DFT results

formula & symmetry & theory & electron density of states mass [m_e] & effective density of conduction states at 300 K [per cm³] & distance to the next conduction band [eV] & hole mass [m_e] & hole density of states mass [m_e] & effective density of valence states at 300 K [per cm³] \\
\hline
PbRbAsCl₆ & P312 & r2SCAN+rVV10 & 0.91 & 2.2e+19 & 0.46 & 5.3 & 4.4 & 2.3e+20 \\